When Ti2VCo3 (space group P4/mmm) is calculated with DFT (r2SCAN), the closest V–Co contact distance is 2.54 Å and the closest Ti–Co contact distance is 2.56 Å.